periodic anatase TiO$_{2}$/GeO$_{2}$ (001) heterostructure, alternating 5 and 1 cation layers, stress-free, space group I$\bar{4}$m2
functional: r2SCAN+rVV10
remark: not checked against measurements
ECoN(Ge): 6
maximum displacement d$_{max}$ of Ge from its ideal site: 0.00 Å
maximum displacement d$_{max}$ of O from its ideal site: 0.11 Å